Pt/Ru(0001) under +1.5% strain at 300 °C and 10000 Pa was studied in RPBE, where its E_exch with layer 2 (minimum) equals 0.85 eV, its Ea(O + H) equals 0.82 eV and its E_act for OH + H equals 0.32 eV.
Within our DFT code (PBE), Rh3In/Os(0001) under −2% strain at 150 °C and 10000 Pa is found to have an E_exch with layer 2 (minimum) of 1.06 eV, an Ea(O + H) of 0.98 eV and a log10 t_clean (t_clean in seconds) of -2.64.
Within RPBE, Ir3Au on Ru(0001) is found to have an E_exch with layer 2 (minimum) of 0.18 eV, an OH scaling-relation residual of 0.15 eV and a dissolution potential U_diss of 1.20 V.
Ag(111) at 300 °C and 100 Pa was studied in RPBE, where its E_exch with layer 2 (minimum) equals 0.00 eV, its Ea(O + H) equals 0.70 eV and its E_act for OH + H equals 0.68 eV.
osmium on iridium on rhodium (111) at a temperature of 190 °C and a pressure of 10000 Pa was studied in our DFT code (PBE), where its E_exch with layer 2 (minimum) equals -0.54 eV, its Ea(O + H) equals 1.53 eV, its E_act for OH + H equals 0.72 eV and its log10 t_clean (t_clean in seconds) equals 2.92.
Within VASP (RPBE), Ag3Pt/Re(0001) at −1.4% strain, 90 °C is found to have an E_exch with layer 2 (minimum) of 0.90 eV, a ΔE for CO adsorption of -1.35 eV, a ν(M–CO) of atop CO of 448 cm^-1 and a wavenumber of the C–O stretching vibration of CO adsorbed atop of 2032 cm^-1.
Cu/Ni/Cu(111) at −1% strain, 150 °C, 10000 Pa was studied in our DFT code (PBE), where its E_exch with layer 2 (minimum) equals 0.20 eV, its Ea(O + H) equals 1.20 eV and its log10 t_clean (t_clean in seconds) equals 0.22.
osmium on iridium on ruthenium (0001) at a temperature of 190 °C and a pressure of 10000 Pa was studied in our DFT code (PBE), where its E_exch with layer 2 (minimum) equals -0.81 eV, its Ea(O + H) equals 1.64 eV, its E_act for OH + H equals 0.74 eV and its log10 t_clean (t_clean in seconds) equals 4.41.
Au(111)-supported Pd3Au at a temperature of 250 °C was studied in VASP (RPBE), where its E_exch with layer 2 (minimum) equals -0.51 eV, its ΔE for CO adsorption equals -1.72 eV, its ν(M–CO) of atop CO equals 428 cm^-1 and its wavenumber of the C–O stretching vibration of CO adsorbed atop equals 2063 cm^-1.
Within RPBE, Pt(111), 50 °C, 100 Pa is found to have an E_exch with layer 2 (minimum) of 0.00 eV and an E_act for OH + H of 0.24 eV.
Au3Ag/Au(111) under +2% strain at 300 °C and 100 Pa was studied in VASP (RPBE), where its E_exch with layer 2 (minimum) equals -0.17 eV, its Ea(O + H) equals 0.75 eV and its E_act for OH + H equals 0.40 eV.
the Rh(111) surface under −2% strain at 150 °C and 10000 Pa was studied in VASP (RPBE), where its E_exch with layer 2 (minimum) equals 0.00 eV, its Ea(O + H) equals 1.26 eV, its E_act for OH + H equals 0.88 eV and its log10 t_clean (t_clean in seconds) equals 1.37.
Pt/Ir/Au(111) under +1% strain at 70 °C and 100 Pa was studied in RPBE, where its E_exch with layer 2 (minimum) equals 0.10 eV, its Ea(O + H) equals 1.02 eV and its E_act for OH + H equals 0.67 eV.
Au(111) was studied in our DFT code (PBE), where its E_exch with layer 2 (minimum) equals 0.00 eV, its OH scaling-relation residual equals 0.13 eV, its overpotential η of oxygen reduction equals 0.749 V and its dissolution potential U_diss equals 1.50 V.
Within VASP (RPBE), Pd3Au-covered Pd(111) subjected to +0.5% strain at T = 250 °C is found to have an E_exch with layer 2 (minimum) of 0.36 eV, a ΔE for CO adsorption of -1.61 eV, a ν(M–CO) of atop CO of 434 cm^-1 and a wavenumber of the C–O stretching vibration of CO adsorbed atop of 2066 cm^-1.
Within VASP (RPBE), Ir3Sn-covered Ir(111) subjected to +1% strain at T = 150 °C is found to have an E_exch with layer 2 (minimum) of 0.93 eV, a ΔE for CO adsorption of -1.41 eV, a wavenumber of the C–O stretching vibration of CO adsorbed atop of 2039 cm^-1 and a θ_CO of 0.27 ML.
Cu/Rh(111), 250 °C, 100 Pa was studied in our DFT code (PBE), where its E_exch with layer 2 (minimum) equals 0.37 eV, its Ea(O + H) equals 1.14 eV and its log10 t_clean (t_clean in seconds) equals -1.07.
Pt3Sn/Pd/Ir(111), 150 °C was studied in our DFT code (PBE), where its E_exch with layer 2 (minimum) equals -0.10 eV, its ν(M–CO) of atop CO equals 478 cm^-1 and its wavenumber of the C–O stretching vibration of CO adsorbed atop equals 2066 cm^-1.
Within RPBE, the iridium sandwich structure with Pt3Au on top and Pd(111) as the substrate is found to have an E_exch with layer 2 (minimum) of 0.48 eV and a dissolution potential U_diss of 1.35 V.
Within VASP (RPBE), Os(0001) at 400 °C and 100 Pa is found to have an E_exch with layer 2 (minimum) of 0.00 eV, an Ea(O + H) of 1.48 eV, an E_act for OH + H of 0.95 eV and a log10 t_clean (t_clean in seconds) of 1.07.
Cu3Pt/Co(0001) at −0.2% strain, 190 °C was studied in VASP (RPBE), where its E_exch with layer 2 (minimum) equals 0.74 eV, its ν(M–CO) of atop CO equals 470 cm^-1 and its wavenumber of the C–O stretching vibration of CO adsorbed atop equals 2065 cm^-1.
Pt/Cu/Pt(111) was studied in VASP (RPBE), where its E_exch with layer 2 (minimum) equals 0.43 eV, its overpotential η of oxygen reduction equals 0.759 V, its overpotential for HER equals 0.15 V and its dissolution potential U_diss equals 1.34 V.
Within our DFT code (PBE), Pt3Ge-covered Ru(0001) subjected to −1% strain at T = 200 °C is found to have an E_exch with layer 2 (minimum) of 0.95 eV, a ν(M–CO) of atop CO of 458 cm^-1, a wavenumber of the C–O stretching vibration of CO adsorbed atop of 2067 cm^-1, a desorption temperature (Td) of 311 K and a θ_CO of 0.095 ML.
Rh/Ru(0001) under +2% strain at 200 °C and 10 Pa was studied in our DFT code (PBE), where its E_exch with layer 2 (minimum) equals 0.42 eV, its Ea(O + H) equals 1.27 eV, its E_act for OH + H equals 0.84 eV and its log10 t_clean (t_clean in seconds) equals 0.13.
Cu3Pd/Cu(111) under +1.5% strain at 400 °C and 100 Pa was studied in our DFT code (PBE), where its E_exch with layer 2 (minimum) equals 0.10 eV, its Ea(O + H) equals 0.85 eV and its log10 t_clean (t_clean in seconds) equals -3.56.
Within VASP (RPBE), Ir3Au on Ir(111) is found to have an E_exch with layer 2 (minimum) of 1.17 eV, an OH scaling-relation residual of 0.19 eV, an overpotential η of oxygen reduction of 0.938 V and a dissolution potential U_diss of 1.16 V.
Within RPBE, Pt3Ru/Rh(111) at 250 °C and 100 Pa is found to have an E_exch with layer 2 (minimum) of -0.40 eV and an Ea(O + H) of 0.76 eV.
Os3Pt/Os(0001) at 150 °C and 100 Pa was studied in RPBE, where its E_exch with layer 2 (minimum) equals 1.27 eV, its Ea(O + H) equals 1.70 eV and its E_act for OH + H equals 0.94 eV.
Within our DFT code (PBE), Pt/Pd/Pt(111) is found to have an E_exch with layer 2 (minimum) of 0.04 eV, an OH scaling-relation residual of 0.34 eV, an overpotential η of oxygen reduction of 0.697 V and an overpotential for HER of 0.31 V.
Ir3Pt on Ir(111) was studied in our DFT code (PBE), where its E_exch with layer 2 (minimum) equals 0.44 eV, its OH scaling-relation residual equals 0.13 eV, its overpotential η of oxygen reduction equals 1.11 V and its dissolution potential U_diss equals 1.16 V.
Pd3Sn-covered Rh(111) subjected to +1.5% strain at T = 250 °C was studied in our DFT code (PBE), where its E_exch with layer 2 (minimum) equals 0.53 eV, its ν(M–CO) of atop CO equals 418 cm^-1, its desorption temperature (Td) equals 381 K and its θ_CO equals 0.25 ML.
Within RPBE, Cu3Ga/Ir(111) under −1% strain at 300 °C and 10000 Pa is found to have an E_exch with layer 2 (minimum) of 0.83 eV and an Ea(O + H) of 1.15 eV.